Calculations on the (103) Sr10Bi4O3 surface in I4/mmm (SrO termination above Sr) with r2SCAN+rVV10 yield a work function of 2.68 eV.

With DFT (r2SCAN), we obtain for the (11-1) MgTeO4 surface in P2/c (O termination above O and O) an outer atoms move out from slab middle (O) of -0.06 Å.